Calculated properties

r2SCAN run on Cs₃Tl₂GaO₆ (No. 12), (010) plane strained biaxially by +1.5% finished: V/N = 17.4 A^3/atom
r2SCAN run on Sr₂CPNIBr (No. 6) finished: V/N = 28.9 A^3/atom
rVV10 run on Hf6CoSe2 (P-62m) finished: V/N = 19.2 A^3/atom
r2SCAN run on Ba₂AgCuTe₂F₂ (No. 115) finished: V/N = 24.1 A^3/atom
PET-OMat-S (machine-learned potential) run on MnPt2Sb (Fm-3m) finished: V/N = 17.2 A^3/atom
rVV10 run on ZrTi₃S₈ (No. 10) finished: V/N = 21.1 A^3/atom
HSE06+D3 run on nitrogen (N) (No. 20) (remark: doubtful: two programs disagree under rev-vdW-DF2) finished: V/N = 21.2 A^3/atom
PBEsol run on Tl2RhF6 (Fm-3m), -1% uniaxial strain along [110] finished: V/N = 16.8 A^3/atom
PBEsol run on YScAlN₃ (No. 44) finished: V/N = 11.4 A^3/atom
MACE-MPA-0 (machine-learned potential) run on Sr₂RuAlO₆ (No. 225) (remark: not the ground state) finished: V/N = 11.8 A^3/atom
PBEsol+D3 run on Mg₂CdZnO₄ (No. 6) finished: V/N = 12.9 A^3/atom
r2SCAN run on Cs₂AuBi (No. 63) finished: V/N = 44.7 A^3/atom